DFT results

## Cu3FeF6 [P-31m, #162]
r2SCAN+U results
volume per atom: 12.9 Å³ per atom

## Ca2LaAu [Pmn21]
r2SCAN results
formation energy per atom: -0.45 eV per atom

## BaPbSiO3(SeO3) [P1, #1]
an optimally tuned hybrid (PBE-based) results
optimally tuned α_SR: 30.9 %
spatial spread of the Wannier orbital on which the hybrid functional is tuned: 0.94 Å²

## NaHg4F5 [I4/mmm, #139]
r2SCAN results
formation energy per atom: -1.58 eV per atom

## VO [C2/m, #12]
r2SCAN+U results
magnetization M: 0.00 μB per atom

## BaRu2P2 [I4/mmm, #139]
r2SCAN results
formation energy per atom: -1.08 eV per atom

## Zr2Os3Ir [P63/mmc, #194]
PBE results
theoretical density: 15.42 g/cm3
cohesive energy (E_coh): 7.98 eV per atom
density of states at the Fermi energy: 0.60 per eV per atom

## FePd2Cu2Be5 [P4/mmm, #123]
r2SCAN results
maximum local moment m_max: 2.65 μ_B
J_s: 0.00 T
absolute value of the spin polarization at E_F: 0.0 %
energy by which FM order is favored over the best competing order: -3 meV per magnetic atom

## CsNiClF2 [Ama2, #40]
r2SCAN+U+rVV10 results
calculated bandgap: 4.28 eV

## MnVSe2 [R3m]
r2SCAN results
theoretical density: 5.11 g/cm3
energy above the lowest-energy combination of other phases: 91 meV per atom
cohesive energy (E_coh): 4.15 eV per atom

## Li2NiFe2O5 [C2/m, #12]
r2SCAN+U results
magnetization M: 1.00 μB per atom

## LiMoO2 [C2/m]
r2SCAN+U results
shear modulus: 45 GPa
E: 118 GPa